Ni(PF3)2 on the Ni/Si-terminated NiSi(010) surface (b < a < c setting) by rev-vdW-DF2 -> shortest bond from adsorbate Ni to surface Si 2.23 Å, shortest bond from adsorbate Ni to surface Ni 2.47 Å, longest Ni-P bond length within the adsorbate 2.13 Å, longest F-P bond length within the adsorbate 1.59 Å
Ni(NO)/NiSi2(111) (Si-terminated) by rev-vdW-DF2 -> shortest bond from adsorbate Ni to surface Si 2.39 Å, shortest bond from adsorbate Ni to surface Ni 2.68 Å, Ni-N bond length within the adsorbate 1.70 Å, N-O bond length within the adsorbate 1.16 Å